First-principles data

According to r²SCAN on HSE06 geometries, Bi$_{\mathrm{Ga}}$ in β-Ga$_{2}$O$_{3}$ (space group C2/m) (net charge +1, electron spin 1/2, host Ga site with 6 bonds to O averaging 2.00 Å, symmetry close to Cs) has a net spin on all the Bi atoms of 0.20 electrons, a net spin on all the Ga atoms of 0.04 electrons and a net spin on all the O atoms of 0.76 electrons.